DFT results

According to r2SCAN, CdB2GeO6 (R-3) (remark: doubtful) has a hole conductivity effective mass (directional harmonic mean) of 1.670 m_0. At the r2SCAN level, LiAgGa2Te4 (I-4) shows a hole conductivity effective mass (directional harmonic mean) of 0.314 m_0. At the r2SCAN+rVV10 level, TiSn2S6 (C2/m) shows a hole conductivity effective mass (directional harmonic mean) of 0.694 m_0. According to r2SCAN+D3(BJ)-ATM, KNa2POS3 (Cm) has a hole conductivity effective mass (directional harmonic mean) of 1.279 m_0.